Computed values

| crystal | case | functional | remark | core-level F 1s binding energy (from the vacuum level of the adsorbate-free surface, calibrated to one measured line) [eV] |
|---|---|---|---|---|
| bare (1̄11) surface of monoclinic HfO₂ | F atom (bonded to 2 Hf of the surface) of the adsorbed product of the step WF6 → WF5* + F*, areal coverage of 0.76 per square nanometer | PBEsol ΔSCF on r²SCAN+rVV10 geometries | its lab check passed, but had no case like this; the product may have lower forms | 689.42 |
| F-covered Si(100)-p(2×1) with all dimers doubly occupied (one F per dimer Si) | surface F atom (bonded to Si of the adsorbate; 0.2 Å above the adsorbate-free surface's top heavy atom) beside reacted Si(OEt)4 (split into C6H15FO3Si (with F from the slab, with no bond to the surface) and C2H5O (on Si)), areal coverage of 0.85 per square nanometer | r²SCAN ΔSCF on r²SCAN+rVV10 geometries | its lab check passed, but had no case like this; other products may be lower | 691.68 |
| AlN(0001) with a 3:4 ratio of adsorbed F to top-layer Al | surface F atom (bonded to H and Al; donating an H bond to Br; level with the adsorbate-free surface's top heavy atom) beside reacted HBr (split into Br (on Al) and H (on F)), areal coverage of 1.00 per square nanometer | r²SCAN ΔSCF on r²SCAN+rVV10 geometries | its lab check passed, but had no case like this; the slab has an unscreened polarization field; the slab's own field lowers the top's lines by roughly 0.55 eV against the substrate's; other products may be lower | 693.67 |
| hydroxylated wz-ZnO(0001) (5.6 μ-OH nm⁻²) | F atom (bonded to Mo, and to Zn of the surface) of intact adsorbed MoF6, areal coverage of 0.92 per square nanometer | PBEsol ΔSCF on r²SCAN+rVV10 geometries | its lab check passed, but had no case like this; the slab has an unscreened polarization field; partly dissociated, with a bond stretched by over 18%; the slab's own field lowers the top's lines by roughly 0.2 eV against the substrate's; a bond of the surface opens | 687.20 |